Calculated properties

At the rev-vdW-DF2 level, CCCHCC(ads) on the mixed Sc–Si termination of ScSi(010) (unit cell edges c < a < b) shows a Bader charge on the adsorbate (net) of -2.73 e, a change in work function due to adsorption of one adsorbate per 1.16 nm² of 0.80 eV and a top harmonic vibrational frequency of the adsorbed species of 2956 1/cm.
According to rev-vdW-DF2, CHNH$_{2}$* on the Si-terminated hexagonal MoSi$_{2}$(10$\bar{1}$1) surface has a Bader charge on the adsorbate (net) of -1.10 e, a change in work function due to adsorption of one adsorbate per 1.07 nm² of -0.78 eV and a top harmonic vibrational frequency of the adsorbed species of 3355 1/cm.
According to rev-vdW-DF2, CH$_{3}$N(C)CH$_{3}$_ads on ruthenium (0001) has a Bader charge on the adsorbate (net) of -0.35 e, a change in work function due to adsorption of one adsorbate per 1.02 nm² of -1.01 eV and a top harmonic vibrational frequency of the adsorbed species of 3024 1/cm.
According to r²SCAN+rVV10, SiH3(NEt2) adsorbed on β-Si3N4(0001) with 6.0 NH2 and 6.0 NH per nm² (molecularly adsorbed at 0.67 per nm²) has a Bader charge on the adsorbate (net, positive for electron loss) of -0.01 e and a shift in the local vacuum level above the surface upon adsorption of 0.10 eV.
According to rev-vdW-DF2, atomic Co adsorbed on Co(0001) has a Bader charge on the adsorbate (net) of 0.07 e, a change in work function due to adsorption of one adsorbate per 0.85 nm² of -0.45 eV and a top harmonic vibrational frequency of the adsorbed species of 237 1/cm.
At the r²SCAN+rVV10 level, RuCp2 adsorbed on hydroxylated monoclinic HfO2(001), with 7.6 bridging OH per nm² (molecularly adsorbed at 0.95 per nm²) shows a Bader charge on the adsorbate (net, positive for electron loss) of 0.03 e and a shift in the local vacuum level above the surface upon adsorption of -0.46 eV.
At the rev-vdW-DF2 level, Ti(NH$_{2}$)Cl$_{4}$/TiN(100) with mixed N/Ti termination shows a Bader charge on the adsorbate (net) of -1.13 e, a change in work function due to adsorption of one adsorbate per 1.07 nm² of 1.97 eV and a top harmonic vibrational frequency of the adsorbed species of 3435 1/cm.
At the r²SCAN+rVV10 level, Mo(NtBu)2(NMe2)2 adsorbed on α-cristobalite SiO2(101) with 2.4 OSiMe3 and 2.4 OH per nm² (molecularly adsorbed at 0.61 per nm²) (remark: one of several forms of this termination) shows a Bader charge on the adsorbate (net, positive for electron loss) of 0.02 e and a shift in the local vacuum level above the surface upon adsorption of 0.03 eV.
According to rev-vdW-DF2, Ru(acac)3 adsorbed on Al-terminated RuAl(100) precovered with 1.2 acac per nm² (1.61 nm² cell, acac: acetylacetonate) has a Bader charge on the adsorbate (net) of -2.59 e, a ΔΦ$_{ads}$ of 0.02 eV and a top harmonic vibrational frequency of the adsorbed species of 3099 1/cm.
According to rev-vdW-DF2, N$_{2}$H$_{4}$ on Cp-precovered Mo(110) (2.3 Cp/nm²) (slab cell with a surface area of 1.75 nm²) has a Bader charge on the adsorbate (net) of -0.02 e, a ΔΦ$_{ads}$ of -0.29 eV and a top harmonic vibrational frequency of the adsorbed species of 3296 1/cm.
At the r²SCAN+rVV10 level, iPrNH2 adsorbed on hydroxylated α-Al2O3(0001), with 15.3 bridging OH per nm² (molecularly adsorbed at 0.73 per nm²) shows a Bader charge on the adsorbate (net, positive for electron loss) of 0.02 e and a shift in the local vacuum level above the surface upon adsorption of -0.13 eV.
At the rev-vdW-DF2 level, adsorbed Al(CH$_{3}$)$_{3}$ on the aluminum-terminated (001) surface of θ-phase CuAl$_{2}$ already carrying 4.1 CH$_{3}$ per square nanometer (slab cell with a surface area of 1.46 nm²) (remark: the surface itself rearranges) shows a Bader charge on the adsorbate (net) of -0.20 e, a ΔΦ$_{ads}$ of -0.09 eV and a top harmonic vibrational frequency of the adsorbed species of 3036 1/cm.
According to r²SCAN+rVV10, MeNH2 adsorbed on Si0.5Ge0.5(100)-(2×1), with one H on each dimer atom (molecularly adsorbed at 0.82 per nm²) (remark: one random arrangement of the alloy) has a Bader charge on the adsorbate (net, positive for electron loss) of 0.00 e and a shift in the local vacuum level above the surface upon adsorption of -0.24 eV.
At the rev-vdW-DF2 level, Mo(N(CH3)2)2 adsorbed on Mo/N-terminated β-Mo2N(001) shows a Bader charge on the adsorbate (net) of -0.45 e, a change in work function due to adsorption of one adsorbate per 1.08 nm² of -0.77 eV and a top harmonic vibrational frequency of the adsorbed species of 3012 1/cm.
At the rev-vdW-DF2 level, BO adsorbed on Ir(111) shows a Bader charge on the adsorbate (net) of -0.07 e, a change in work function due to adsorption of one adsorbate per 1.03 nm² of 0.75 eV and a top harmonic vibrational frequency of the adsorbed species of 1632 1/cm.
According to rev-vdW-DF2, OCHC(O)O_ads on copper (111) has a Bader charge on the adsorbate (net) of -0.66 e, a change in work function due to adsorption of one adsorbate per 0.9 nm² of 0.43 eV and a top harmonic vibrational frequency of the adsorbed species of 2839 1/cm.
According to rev-vdW-DF2, H atom adsorbed on the Al-terminated Al$_{3}$Ta(110) surface has a Bader charge on the adsorbate (net) of -0.85 e, a change in work function due to adsorption of one adsorbate per 1.4 nm² of 0.07 eV and a top harmonic vibrational frequency of the adsorbed species of 1109 1/cm.
According to rev-vdW-DF2, Rh(211)-adsorbed Rh(CH$_{3}$C(O)CHC(CH$_{2}$)O)(C$_{2}$H$_{4}$)$_{2}$ has a Bader charge on the adsorbate (net) of -0.74 e, a change in work function due to adsorption of one adsorbate per 1.78 nm² of -0.52 eV and a top harmonic vibrational frequency of the adsorbed species of 3087 1/cm.
At the r²SCAN+rVV10 level, MeCHO adsorbed on Si(100)-(2×1), with one OH and one H on each dimer, and every OH on the same side of the row (molecularly adsorbed at 0.85 per nm²) (remark: at best metastable, as a reacted form is lower in r2SCAN+rVV10) shows a Bader charge on the adsorbate (net, positive for electron loss) of 0.02 e and a shift in the local vacuum level above the surface upon adsorption of -0.14 eV.
According to rev-vdW-DF2, SiBr2N(CH3)2 adsorbed on Si-terminated Mo3Si(110) has a Bader charge on the adsorbate (net) of -0.56 e, a change in work function due to adsorption of one adsorbate per 1.35 nm² of -0.21 eV and a top harmonic vibrational frequency of the adsorbed species of 3023 1/cm.
At the r²SCAN+rVV10 level, aniline adsorbed on a free monolayer of WSe2 (molecularly adsorbed at 0.66 per nm²) shows a Bader charge on the adsorbate (net, positive for electron loss) of 0.03 e and a shift in the local vacuum level above the surface upon adsorption of 0.06 eV.
At the rev-vdW-DF2 level, SiH3SiH adsorbed on Si-terminated TaSi2(10-12) shows a Bader charge on the adsorbate (net) of -0.68 e, a change in work function due to adsorption of one adsorbate per 1.53 nm² of -0.25 eV and a top harmonic vibrational frequency of the adsorbed species of 2133 1/cm.
At the rev-vdW-DF2 level, Al(CH3CH(CH2)CH3)Cp adsorbed on Al/Co-terminated CoAl(110) (remark: the program warned about an electronic state) shows a Bader charge on the adsorbate (net) of -0.32 e, a change in work function due to adsorption of one adsorbate per 1.6 nm² of -0.57 eV and a top harmonic vibrational frequency of the adsorbed species of 3045 1/cm.
According to rev-vdW-DF2, CH$_{3}$CCH$_{3}$/CoSi(100) with mixed Co/Si termination has a Bader charge on the adsorbate (net) of -0.74 e, a change in work function due to adsorption of one adsorbate per 1.17 nm² of -0.47 eV and a top harmonic vibrational frequency of the adsorbed species of 3012 1/cm.